First-principles data

RuAl (CsCl structure) Σ3 (112)[1-10] STGB containing Si substituted for Ru, 1.15 solute atoms per nm² by RPBE (remark: not checked against measurements) → minimum E_seg with respect to an equivalent bulk RuAl site (negative if bound) -0.83 eV